Computed values

[r2SCAN] SrCo2Sn8 [Cccm]: average Bader volume per Sr atom = 21.7 Å3, average Bader volume per Co atom = 14.4 Å3, average Bader volume per Sn atom = 27.0 Å3
[r2SCAN] Fe2ZrAl [Fm-3m]: average Bader volume per Fe atom = 17.1 Å3, average Bader volume per Zr atom = 13.8 Å3, average Bader volume per Al atom = 11.2 Å3